Formula; System; Theory; Remark; Bader effective charge of oxygen in the ground state [e]; Bader charge on core-ionised O, counting the hole's positive charge [e]
α-cristobalite SiO2(101) slab with single (Q3) silanols at a coverage of 4.9 nm⁻²; "surface O atom (bonded to Si, and to Zr of the adsorbate; 0.3 Å below the adsorbate-free surface's top heavy atom) beside the adsorbed product of the step O-Zr(NEtMe)3* + H2O → O-Zr(NEtMe)2(OH)* + HNEtMe (earlier: Zr(NEtMe)4 binds at O-H and loses NEtMe as HNEtMe), adsorbate coverage of 0.61 per nm²"; r²SCAN on r²SCAN+rVV10 geometries; the product may have lower forms; -1.50; -0.85